First-principles data

When beta-NaFeO2-type ZnGeN2 (+3% biaxial strain parallel to (001)) is calculated with HSE06@PBE, the calculated smallest valence-to-conduction band gap at the same k-point is 2.908 eV. In the lab, unstrained ZnGeN2 (orthorhombic, Pna21) shows a band gap of 3.3 eV (direct).